Simulation summary

formula & symmetry & system & theory & hole mass (harmonic mean over directions) [m_e] & energy relative to the unstrained cell [meV/atom] & uniaxial stress, positive in tension [GPa] \\
\hline
GaAlO3 & R-3 & +2.4% uniaxial strain along [0001], other dimensions held & PBE & 1.672 & 5.752 & 8.673 \\